TiN(111), with a full layer of O in the places of the next N, and H on one O in three, carrying the product of O-H* + Ru(acac)2(CO)2 → O-Ru(acac)(CO)2* + Hacac, H2 adsorbed, cell footprint 1.62 nm²; transition-state theory on optB88-vdW//r2SCAN+rVV10 (remark: not checked against measurements; the precursor's own reaction is doubtful); log10 of the rate constant of molecular desorption in s⁻¹ (150 °C): 12.9; log10 of the rate constant of molecular desorption in s⁻¹ (250 °C): 12.9; log10 of the rate constant of molecular desorption in s⁻¹ (350 °C): 12.8; log10 of the rate constant of molecular desorption in s⁻¹ (450 °C): 12.8
a-HfO2 (6.7 OH/nm²), trichloro(cyclopentadienyl)hafnium adsorbed on a full inhibitor layer of acetylacetone (enol) (bound by Hacac + OH* → C5H7O2* + H2O; 3.3 per nm²), less one molecule per cell,, cell footprint 1.19 nm²; transition-state theory on optB88-vdW//r2SCAN+rVV10 (remark: not checked against measurements; one patch of a glass that a learned potential made; with estimated vibrations); log10 of the rate constant of molecular desorption in s⁻¹ (150 °C): 11.0; log10 of the rate constant of molecular desorption in s⁻¹ (250 °C): 12.3
methylated amorphous SiO2 with 2.8 × 10¹⁴ Si-CH3/cm² and 1.4 × 10¹⁴ OH/cm² (SiOCH model), dimethylamine adsorbed on a full inhibitor layer of (dimethylamino)trimethylsilane (bound by SiMe3(NMe2) + H* → SiC3H9* + C2H7N; 0.7 per nm²), cell footprint 1.45 nm²; transition-state theory on rev-vdW-DF2//r2SCAN+rVV10 (remark: r2SCAN+rVV10 missed its lab check on layers' densities and losses; one patch of a glass that a learned potential made; the slab may have a lower form); log10 of the rate constant of molecular desorption in s⁻¹ (150 °C): 12.9
pristine Ru(0001), tetrakis(dimethylamido)hafnium adsorbed on a full inhibitor layer of diethyl disulfide (bound by Et2S2 → 2 C2H5S*; 2.5 per nm²), cell footprint 1.57 nm²; transition-state theory on r2SCAN+rVV10 (remark: not checked against measurements; with estimated vibrations); log10 of the rate constant of molecular desorption in s⁻¹ (150 °C): 12.2
amorphous Al2O3 with 7.2 OH per nm², MoO2Cl2 adsorbed on a full inhibitor layer of octylphosphonic acid (bound by OctPO3H2 → OctPO3H2*; 4.5 per nm²), 1.11 nm² cell; transition-state theory on optB88-vdW//r2SCAN+rVV10 (remark: not checked against measurements; one patch of a glass that a learned potential made; the reference layer relaxed to a lower form; the slab has a lower form; with estimated vibrations); log10 of the rate constant of molecular desorption in s⁻¹ (250 °C): 12.8
pristine Cu(111), triisobutylaluminium adsorbed on a full inhibitor layer of aniline (bound by aniline → C6H6N* + ½ H2; 5.4 per nm²), less one molecule per cell,, cell footprint 1.48 nm²; transition-state theory on optB88-vdW//r2SCAN+rVV10 (remark: not checked against measurements; with estimated vibrations); log10 of the rate constant of molecular desorption in s⁻¹ (150 °C): 9.3; log10 of the rate constant of molecular desorption in s⁻¹ (250 °C): 11.3; log10 of the rate constant of molecular desorption in s⁻¹ (350 °C): 12.6
(2×1)-O/W(110) with 1/2 ML of O at 3-fold sites, tetrakis(dimethylamido)hafnium adsorbed on a full inhibitor layer of butanethiol (bound by BuSH → C4H9S* + ½ H2; 5.3 per nm²), cell footprint 1.70 nm²; transition-state theory on r2SCAN+rVV10 (remark: not checked against measurements; with estimated vibrations); log10 of the rate constant of molecular desorption in s⁻¹ (150 °C): 12.7
Si0.5Ge0.5(100) with OH on each dimer's Si and H on its Ge, on alternate sides of the row, HfCl4 adsorbed on a full inhibitor layer of (dimethylamino)trimethylsilane (bound by SiMe3(NMe2) + H* → SiC3H9* + C2H7N; 3.3 per nm²), cell footprint 1.22 nm²; transition-state theory on HSE06-D3(BJ)//r2SCAN+rVV10 (remark: not checked against measurements; one random arrangement of the alloy; with estimated vibrations); log10 of the rate constant of molecular desorption in s⁻¹ (150 °C): 12.7
hydroxylated rutile SnO2(110), with 4.7 terminal OH and 4.7 bridging OH per nm², Mo(CO)6 adsorbed, 1.29 nm² cell; transition-state theory on ωB97M-V//r2SCAN+rVV10 (remark: not checked against measurements; sensitive to the slab's thickness); log10 of the rate constant of molecular desorption in s⁻¹ (150 °C): 12.4
Si(100)-(2×1), with one Cl on each dimer atom, MoCl5 adsorbed, 1.18 nm² cell; transition-state theory on optB88-vdW//r2SCAN+rVV10 (remark: not checked against measurements); log10 of the rate constant of molecular desorption in s⁻¹ (150 °C): 11.7; log10 of the rate constant of molecular desorption in s⁻¹ (250 °C): 12.6
pristine Mo(110), H2 adsorbed on a full inhibitor layer of HCOOH (bound by HCOOH → CHO2* + ½ H2; 7.2 per nm²), cell footprint 1.54 nm²; transition-state theory on optB88-vdW//r2SCAN+rVV10 (remark: r2SCAN+rVV10 missed its lab check on layers' densities and losses); log10 of the rate constant of molecular desorption in s⁻¹ (150 °C): 12.7; log10 of the rate constant of molecular desorption in s⁻¹ (250 °C): 12.8; log10 of the rate constant of molecular desorption in s⁻¹ (350 °C): 12.8; log10 of the rate constant of molecular desorption in s⁻¹ (450 °C): 12.9
a-Si3N4 with 4.3 NH2/nm² and 4.3 NH/nm², HfCl4 adsorbed on a full inhibitor layer of octylphosphonic acid (bound by OctPO3H2 + NH2* → PC8H18O3* + NH3; 4.3 per nm²), cell footprint 1.16 nm²; transition-state theory on HSE06-D3(BJ)//r2SCAN+rVV10 (remark: not checked against measurements; one patch of a glass that a learned potential made; the slab has a lower form; with estimated vibrations); log10 of the rate constant of molecular desorption in s⁻¹ (150 °C): 12.0; log10 of the rate constant of molecular desorption in s⁻¹ (250 °C): 12.9
amorphous MoO3 slab with a surface OH density of 4.1 per nm², modeling the native oxide on molybdenum, MoCl5 adsorbed on a full inhibitor layer of (dimethylamino)trimethylsilane (bound by SiMe3(NMe2) + H* → SiC3H9* + C2H7N; 2.7 per nm²), cell footprint 1.46 nm²; transition-state theory on optB88-vdW//r2SCAN+rVV10 (remark: not checked against measurements; a surface atom is drawn up, over an unknown barrier; one patch of a glass that a learned potential made; with estimated vibrations); log10 of the rate constant of molecular desorption in s⁻¹ (250 °C): 10.5; log10 of the rate constant of molecular desorption in s⁻¹ (400 °C): 12.0; log10 of the rate constant of molecular desorption in s⁻¹ (550 °C): 13.0
wurtzite-structure (B4) CoO(0001) with 5.7 bridging OH per nm², standing in for the native oxide of cobalt, bis(ethylcyclopentadienyl)ruthenium adsorbed on a full inhibitor layer of 3-hexyne (bound by hexyne + H* → C6H11*; 2.8 per nm²), cell footprint 1.40 nm²; transition-state theory on rev-vdW-DF2//r2SCAN+rVV10 (remark: not checked against measurements; this method nearly closes the oxide's gap; with estimated vibrations); log10 of the rate constant of molecular desorption in s⁻¹ (150 °C): 12.7
amorphous Ta2O5 with 4.7 OH per nm² after the reaction O-H* + Ru(EtCp)(NC4H4) → O-Ru(EtCp)* + pyrrole, H2 adsorbed, cell footprint 1.27 nm²; transition-state theory on rev-vdW-DF2//r2SCAN+rVV10 (remark: not checked against measurements; one patch of a glass that a learned potential made; the slab has a lower form); log10 of the rate constant of molecular desorption in s⁻¹ (150 °C): 12.9